- VIrGe [F-43m, no. 216]: r²SCAN G-modulus 73.9 GPa, Young modulus 198 GPa
- BaCaSiO4 [P212121, no. 19]: r²SCAN G-modulus 41 GPa, Young modulus 104 GPa
- Co5Sn11Ru3Te13 [P-1, no. 2]: r²SCAN G-modulus 52 GPa, Young modulus 128 GPa
- Ba6PdCu [P-31c, no. 163]: r²SCAN G-modulus 7 GPa, Young modulus 18 GPa